Ga5N2P3 [Imm2] by r2SCAN => cell volume per atom 16.3 Å³ per atom
BeCd3Te2Se2 [Cmm2] by HSE06 => cell volume per atom 28.5 Å³ per atom
PdAgZnIn [F-43m] by r2SCAN => cell volume per atom 16.7 Å³ per atom
BeAg2GeTe4 [Fmm2] by PET-OMat-S (machine-learned potential) => cell volume per atom 29.6 Å³ per atom
ordered In0.75Ga0.25As0.5P0.5 [Pmm2] by r2SCAN => cell volume per atom 25.6 Å³ per atom
HgZnS2 [Pna21] by r2SCAN => cell volume per atom 22.5 Å³ per atom
CsRbKCdF5 [Imm2] by SOGGA => cell volume per atom 20.0 Å³ per atom
ordered Ta0.625Nb0.375N [Amm2] by PET-OMat-S (machine-learned potential) => cell volume per atom 10.8 Å³ per atom
ordered Al0.125In0.125Ga0.75Te0.5Se0.5 [P1] by rev-vdW-DF2 => cell volume per atom 28.5 Å³ per atom
Ba2Bi2O2Te3 [C2/m] by PBEsol => cell volume per atom 29.3 Å³ per atom
Hf2MnIr2PtAl2 [P-4m2] by PBEsol => cell volume per atom 15.1 Å³ per atom
SrZrSbAsO8 [Cm] by PBE0-1/3 => cell volume per atom 15.8 Å³ per atom